Simulation summary

Within HISS, a Si dangling bond with mixed back-bonding (two O, one Si) near SiO2-covered Si(001), model 2 (0.9 Å into the amorphous SiO2 from interface 1, total charge 0, reaction: Si-H + H2O → Si-OH + H2) (remark: one path at one site in one model; the products have a lower arrangement; not checked against measurements) is found to have a FS energy vs. lone neutral passivated center and H2O(g) of -0.03 eV.
Within HISS, Si dangling bond back-bonded to two N and one O near the Si4O5N2/Si(001) interface (4.1 Å into the amorphous Si4O5N2 from interface 1, total charge 0, reaction: Si-F + H2O → Si-OH + HF) (remark: one path at one site in one model; an end point may not be fully relaxed; the products have a lower arrangement; not checked against measurements) is found to have a FS energy vs. lone neutral passivated center and H2O(g) of 0.81 eV.
Within HISS, an unsaturated bond on a Si atom bonded to three O atoms, close to the interface of SiO2 on Si0.75Ge0.25(001) strained to match Si (3.6 Å into the amorphous SiO2 from interface 2, total charge 0, reaction: Si-H + H2O → Si-OH + H2) (remark: one path at one site in one model; an end point may not be fully relaxed; the products have a lower arrangement; not checked against measurements) is found to have a FS energy vs. lone neutral passivated center and H2O(g) of -0.59 eV.
a Ga dangling bond (backed by three N) near the interface of SiO2 on the polar faces of GaN (0.7 Å into the GaN from interface 1, the Ga face, (0001), of GaN against SiO2, total charge 0, reaction: Ga-H + H2O → Ga-OH + H2) was studied in DFT-r2SCAN (remark: one path at one site in one model; an end point may not be fully relaxed; the path dips below its end; not checked against measurements), where its FS energy vs. lone neutral passivated center and H2O(g) equals 0.38 eV.
germanium dangling bond with two Ge neighbors and one O neighbor, near the interface between Ge(001) and GeO2 (0.9 Å into the Ge from interface 1, total charge 0, reaction: Ge-H + H2O → Ge-OH + H2) was studied in DFT-r2SCAN (remark: one path at one site in one model; an end point may not be fully relaxed; the products have a lower arrangement; not checked against measurements), where its FS energy vs. lone neutral passivated center and H2O(g) equals 0.62 eV.